Formula; Symmetry; System; Method; Remark; ω_max(Γ) [cm^-1]
Nb₂Re₃; No. 12; -; hybrid DFT (HSE06); without LO-TO splitting; 260
CsH₂I; No. 59; +0.8% biaxial strain in the (001) plane; DFT-PBEsol; without LO-TO splitting; 4070
Ga₄NP₂Bi; No. 25; -; hybrid DFT (HSE06); without LO-TO splitting; 444
Sn₃Si₇; No. 119; on the lattice of Ge3Si7; DFT-PBEsol; without LO-TO splitting; 540
chalcopyrite AIS; -; +4.5% shear strain between [100] and [001]; DFT-PBEsol; without LO-TO splitting; 314
Zr₈Co₂FeNi; No. 89; -; DFT (r2SCAN); without LO-TO splitting; 246
CaAgSI; No. 166; -; HSE06+D3; without LO-TO splitting; 290
TlAuI₂; No. 12; -; B1WC; without LO-TO splitting; 205